Computed values

the reaction Ru(cymene)(tmm)* → Ru(cyclo[C(C(CH3)2)CHCHC(CH3)CHCH])(tmm)* + H* on Ru(0001) precovered with 10.1 H per nm² (1.59 nm² cell, cymene: p-cymene, tmm: trimethylenemethane) was studied in harmonic transition-state theory on RPBE//rev-vdW-DF2 (remark: the search may have missed a lower arrangement of the layer; may be too fast, as any rise to the separated fragments isn't counted; the reactant is unbound in this method, so this means little), where its log10 of the forward rate coefficient in s⁻¹ at 200 °C equals 9.5, its log10 of the forward rate coefficient in s⁻¹ at 300 °C equals 10.1 and its log10 of the forward rate coefficient in s⁻¹ at 400 °C equals 10.5.
O-O bond scission in adsorbed O₂ to give 2 O* on Ir(111) precovered by 7.8 Cl nm⁻² (1.03 nm² cell) was studied in harmonic transition-state theory on rev-vdW-DF2 (remark: this method missed its lab check on clean surfaces' barriers; the layer rearranges into a higher form than its reference, and a lower one may exist; the search may have missed a lower arrangement of the layer), where its log10 of the forward rate coefficient in s⁻¹ at 200 °C equals 11.6, its log10 of the forward rate coefficient in s⁻¹ at 300 °C equals 11.9, its log10 of the forward rate coefficient in s⁻¹ at 400 °C equals 12.1 and its log10 kb (s⁻¹ per site, unit coverages) at 300 °C equals 1.5.